With r²SCAN, we obtain for La4Zn2O (space group I4/mmm) a nearest neighbours (La–O) of 2.53 Å and a nearest neighbours (La–Zn) of 2.90 Å.

Calculations on NaLaSn2Se4 (space group P2/m) with r²SCAN+rVV10 shifted to the HSE06 gap yield a refractive index at 589 nm (at 37° from a) of 3.63, a refractive index at 589 nm (at 19° from c) of 3.82 and a refractive index at 589 nm (along b) of 3.87.

With HSE06, we obtain for Sr3LaCr2O8 (space group Amm2) a calculated least direct gap of 1.98 eV.

With r²SCAN, we obtain for Ti2Ta5Nb5 (space group C2/m) a formation energy of 0.03 eV/atom.